| formula | space group | system | theory | remark | result |
|---|---|---|---|---|---|
| monoclinic Cs$_2$RbInI$_4$ | P2/m | Mg substituting for In (MgIn), 1 out of 4 | HSE | - | length of lattice vector a 9.167 Å; unit cell dimension b 5.303 Å; unit cell dimension c 9.206 Å; mean dopant–neighbour distance over the 6 closest atoms 3.484 Å; volume change per atom -1.046 % |
| Pt3Al2 | P63/mmc | (0001) surface, 6.5 Å film | HSE12 | doubtful | electronic DOS in a window of about ±0.2 eV centered on the Fermi energy 0.265 states/eV per atom |
| rhombohedral HfSeH$_2$ | R$\bar{3}$m | - | rVV10 | - | effective mass of electrons 0.47 mₑ |
| tetragonal Ti$_2$Nb$_5$Mo | I4/mmm | - | r²SCAN+SOC | - | electronic DOS in a window of about ±0.4 eV centered on the Fermi energy 1.386 states/eV per atom |
| tetragonal Y$_5$Ru$_4$Ga | P4/mmm | neutral Y vacancy (VY) (14-fold site), cell size N$_{atoms}$ = 40 | r²SCAN | doubtful: a label or description may not fit the structure that was computed | mean outward displacement of first-shell atoms from the defect site -0.213 Å |
| trigonal Ga$_3$AlAs$_4$ | P3m1 | - | r²SCAN | - | length of lattice vector a 4.000 Å; unit cell dimension c 13.17 Å |
| L10 VIr | - | Ta substituting for vanadium (Ta$_{V}$), 1 out of 16 | HSE | - | substitution energy -0.5 eV |
| rhombohedral MoRu$_{10}$Co | R$\bar{3}$ | - | GGA-PBEsol | - | electronic DOS in a window of about ±0.4 eV centered on the Fermi energy 1.101 states/eV per atom |
| orthorhombic CaRuGa$_2$ | Pnma | (100) face, thickness t = 7.3 Å | r²SCAN | - | work function 4.1 eV |
| tetragonal Sc$_2$Pt$_2$In | P4/mbm | neutral Pt vacancy (VPt), 30-atom simulation cell, with respect to the elemental phases | GGA-PBEsol | - | formation enthalpy 2.0 eV |
| Mg2HgZn3Te6 | P3m1 | Br substituting for Te (site 1 of 6), 1 in 18 | GGA-PBEsol | - | length of lattice vector a 4.457 Å; unit cell dimension c 21.61 Å; mean dopant–neighbour distance over the 4 closest atoms 2.831 Å; volume change per atom 0.764 % |
| triclinic In$_6$N$_2$PAs$_3$ | P1 | neutral antisite P on the N sublattice (PN) (site 2 of 2), 24-atom simulation cell, with respect to the elemental phases | r²SCAN | - | formation enthalpy -1.3 eV |